DFT results

Ru(acac)3* decomposition to Ru(CH3C(O)CHC(CH2)O)(acac)2* and H* over Ru(10-11), acac: acetylacetonate by rev-vdW-DF2 (remark: the barrier may be far too high, as the path may not begin at the reactant's lowest pose) => C-H distance in the transition state (breaking bond) 1.46 Å, magnitude of the transition state's imaginary frequency (rigid slab) 844 cm-1, net Bader charge on the adsorbate in the transition state -1.72 e, zero-point correction to the forward barrier -0.09 eV
elementary step cyclo[C(CH2CH3)CH2CH2CH2CH]* ⟶ cyclo[C(CH2CH3)CH2CH2CHCH]* + H* on the Ru/Si-terminated (110) facet of RuSi in the CsCl structure by rev-vdW-DF2 => C-H distance in the transition state (breaking bond) 1.67 Å, magnitude of the transition state's imaginary frequency (rigid slab) 712 cm-1, net Bader charge on the adsorbate in the transition state -0.24 e, zero-point correction to the forward barrier -0.15 eV
CH3C(CH2)NC(CH3)NC(CH2)CH3(ads) → CH3C(CH2)NC(CH3)NC(CH2)CH2(ads) + H(ads) on Ni-terminated δ-Ni2Si(100) (axes b < a < c) by rev-vdW-DF2 => C-H distance in the transition state (breaking bond) 1.62 Å, magnitude of the transition state's imaginary frequency (rigid slab) 755 cm-1, net Bader charge on the adsorbate in the transition state -1.02 e, zero-point correction to the forward barrier -0.17 eV
CH2CHC + O → CHCHC + OH reaction with all species adsorbed on Ir(211) by rev-vdW-DF2 => C-H distance in the transition state (breaking bond) 1.48 Å, H-O distance in the transition state (forming bond) 1.37 Å, magnitude of the transition state's imaginary frequency (rigid slab) 1625 cm-1, net Bader charge on the adsorbate in the transition state -1.04 e, zero-point correction to the forward barrier -0.17 eV